DFT results

At the DFT (r2SCAN) level, orthorhombic Ir2ScYGe4 [#71] shows a bare conduction-electron plasma energy E_p of 3.30 eV, a smallest eigenvalue of the unscreened plasma frequency tensor of 2.45 eV, a lowest-energy plasmon of 18.13 eV, a solar energy absorption of an opaque layer of 51 %, a visible light transmission (VLT) through a 10 nm film of 27 % and a width of the hyperbolic frequency range of 0.00 eV.
According to r2SCAN+rVV10, α-tin monosulfide has a m*_DOS,h of 1.1 mₑ, a valence-band effective DOS at 300 K of 3e+19 per cm³ and an energy offset between the first and second valence bands of 0.00 eV.
According to DFT (r2SCAN), monoclinic Ta3O6N [#8] has a single-crystal elastic constant C11 of 398 GPa, a single-crystal elastic constant C12 of 144 GPa, a single-crystal elastic constant C13 of 98.8 GPa, a single-crystal elastic constant C22 of 399 GPa, a single-crystal elastic constant C23 of 108 GPa and a single-crystal elastic constant C33 of 431 GPa.
According to hybrid DFT (HSE06), rhombohedral NpRb6O6 [#148] has a calculated bandgap energy of 3.48 eV.